First-principles data

B2GP-PLYP-D3(BJ)//ωB97X-D3(BJ) run on the gas-phase ion-pair formation e⁻ + TiCl2Br2 → TiClBr2⁺ + Cl⁻ + e⁻ (remark: not checked against measurements) finished: reaction threshold energy from thermochemistry at 0 K = 9.03 eV
ωB97M(2)//PBE0-D3(BJ) run on the gas-phase reaction TaI5 + H2 → TaHI4 + HI (remark: not checked against measurements; the saddle lies below the separated products) finished: enthalpy of activation, ΔH‡, at T = 298 K for a single step, with separated reactants as the zero of enthalpy = 95.4 kJ/mol
HSE06 ΔSCF run on SiO2 on Si3N4, N atom (bonded to 3 Si at 1.67 to 1.78 Å; 2.8 Å from the defect's centre; 6.5 Å into the amorphous Si3N4 from the interface) at an N vacancy (charge +1; 4.6 Å into the amorphous Si3N4 from the interface) in a stack (remark: atoms' shifts narrowly missed their lab check; one small model of the interface) finished: N 1s binding energy shift with respect to the same atom without the defect = 0.15 eV
PBEsol + Boltzmann transport with a constant mean free path run on TaNi2 in I4/mmm, r2SCAN structure (remark: not checked against measurements; the lattice has imaginary phonons at 295 K in one or more functionals) finished: transverse orbital magnetoresistance ratio averaged over three axes for field times mean free path of 100 T nm = 0.28 %, transverse orbital magnetoresistance ratio averaged over three axes for field times mean free path of 1000 T nm = 17 %, three-axis-averaged longitudinal orbital magnetoresistance at Bλ = 100 T·nm = 0.15 %, three-axis-averaged longitudinal orbital magnetoresistance at Bλ = 1000 T·nm = 8.7 %
r²SCAN+rVV10 run on Si(100)-(2×1) with 0.5 ML NH2 and 0.5 ML H (one of each on every dimer, NH2 all on one side of the row), band of the Hf-Cl stretch of Cl bonded to Hf (mixed with the motion of the slab's own bonds; the lower in wavenumber of 2 such; one mode per cell) at the reacting site after the step N-H* + HfCl4 → N-HfCl3* + HCl, 1.2 nm² cell (remark: not checked against measurements; this method's intensities are noisy on Si and Ge, and weak ones by twofold or more; the product may have lower forms; less sure, as it couples to atoms that were held) finished: surface-normal component of the infrared intensity per cell = 0.2 km/mol
LAK + Boltzmann transport with a constant relaxation time run on RbIn4 in I4/mmm, r2SCAN structure (remark: the same calculation in r2SCAN missed its lab check on Hall coefficients for a constant mean free path; a component's sign depends on the scattering that is assumed; so anisotropic that a polycrystal's value can lie far from the mean) finished: weak-field ordinary Hall coefficient at 295 K with the magnetic field along the a axis = -1.91 ×10⁻¹⁰ m³/C, low-field ordinary Hall coefficient RH at 295 K for B ∥ c = 2.66 ×10⁻¹⁰ m³/C, low-field ordinary Hall constant at 295 K, averaged over field directions (positive if hole-like) = -0.388 ×10⁻¹⁰ m³/C
DFT-HSE06 run on gallium nitride (GaN), defect pair of a boron-for-gallium substitution and a missing gallium atom, charge -2, spin 1/2, about C1 symmetry finished: net spin magnetization summed over all B sites = -0.01 electrons, net spin magnetization summed over all Ga sites = 0.00 electrons, net spin magnetization summed over all N sites = 1.02 electrons
PBE0-D3(BJ)//ωB97X-D3(BJ) run on gas-phase Br/N(CH3)2 exchange between TiBr4 and Al(N(CH3)2)3 yielding Ti(N(CH3)2)Br3 and Al(N(CH3)2)2Br (remark: not checked against measurements) finished: ΔrH(298 K) = -55.8 kJ/mol
DFT-r2SCAN run on monoclinic ZrO2 in P21/c, Mg on Zr's site next to a vacancy of O, in its lowest form at each charge (remark: the supercell may bias an open shell's anisotropy; not checked against measurements) finished: formation energy shift per percent of tensile biaxial (001) strain, q = -1, at EF = EV = 0 meV/%, formation energy change per unit tensile strain under [100] uniaxial stress, q = -1, EF at the valence band maximum = -52 meV/%
ωB97X-D3(BJ) run on gas-phase reaction Ti(N(CH3)2)4 + cyclo[NHSiH2NHSiH2] → Ti(cyclo[NSiH2NHSiH2])(N(CH3)2)3 + HN(CH3)2, second reactant: a molecular model of a silazane ring of two Si; surface modeled: silicon nitride finished: Ti-N bond length in the first product (bond formed by the reaction) = 1.93 angstrom, Mayer bond index for the Ti-N bond formed in the first product = 0.90, partial atomic charge (Hirshfeld) on Ti in product 1 = 0.52 e, new H–N bond length in the second product = 1.01 angstrom, Mayer bond index for the H-N bond formed in the second product = 0.98
r²SCAN ΔSCF run on amorphous In-Ga-Zn oxide (In:Ga:Zn = 2:2:1), O atom (neighbours In at 2.15 Å (which has 6 O), In at 2.21 Å (5 O), In at 2.34 Å (5 O), In at 2.40 Å (5 O); 2.6 Å from the defect) at interstitial H (charge -1; as H on metal; nearest metals In at 1.9 Å, In at 2.0 Å, In at 2.2 Å, Zn at 2.9 Å and Ga at 3.2 Å) (remark: not checked against measurements; a learned potential made the glass; usually not the lowest form at this charge; without the cell's charged background, about 0.2 eV higher per unit of positive charge) finished: oxygen 1s core-level binding energy minus its mean value in the film without defects = -0.44 eV
ωB97M-V//ωB97X-D3(BJ) run on the gas-phase dissociative ionization e⁻ + ZrCp2Cl2 → ZrCpCl2⁺ + Cp + 2 e⁻ (remark: not checked against measurements) finished: reaction threshold energy from thermochemistry at 0 K = 10.67 eV
DFT-r2SCAN run on aluminum nitride (AlN) in P6_3mc, no. 186, ordered substitutional alloy with Fe occupying 1/8 of the Al sites, wurtzite structure, neutral Al7FeN8 cell of symmetry P3m1, in tension along [0001], other stresses relaxed finished: true stress at 1% tensile strain = 3.29 GPa, true stress at 2.5% tensile strain = 8.38 GPa, true stress at 5% tensile strain = 16.9 GPa, true stress at 7.5% tensile strain = 25.1 GPa, true stress at 10% tensile strain = 32.3 GPa, true stress at 12.5% tensile strain = 37.9 GPa
rev-vdW-DF2 run on interstitial oxygen just below the Al/Rh-terminated (110) surface of RhAl, the most weakly bound atom of an adsorbed layer of 10.6 O atoms/nm² (8 per cell), with the others left on the surface, most stable site 2.15 to 4.3 Å deep (remark: the layer reconstructs the surface, and other reconstructions may be lower; a whole plane shifted sideways, so it may depend on the slab's size) finished: height of the oxygen atom over the uppermost atoms of the pristine surface = -3.06 angstrom, nearest-neighbor O–Al distance = 1.80 angstrom, nearest-neighbor O–Rh distance = 2.08 angstrom, distance between O and its nearest O neighbour in the adsorbed layer = 4.81 angstrom, q_Bader(O) = -1.44 e
B3LYP-D4/C-PCM run on third activated complex formed as water breaks the Si–N bond of Si(NH2)F2-NH2 (a cluster mimicking silicon nitride) with the help of H3PO4 in an aqueous medium, 3 further explicit waters, etchant at 1 mol/L, associative path; at this point: Si-O forms finished: distance between the central Si and the leaving N = 1.878 angstrom, magnitude of the imaginary wavenumber = 103 1/cm, r(Si–O, forming) = 2.748 angstrom, ∠(incoming group···central atom–leaving group) = 96 deg
BEEF-vdW on rev-vdW-DF2 geometries run on bare W(110) surface, ordered monolayer of the phosphonic acid C12H27O3P (R-PO(OH)2 → RPO3* + H2, R = dodecyl) (remark: this kind of calculation missed its lab check) finished: surface coverage that minimizes the energy per molecule (out of 3.54, 4.04 and 4.72) = 4.04 molecules/nm²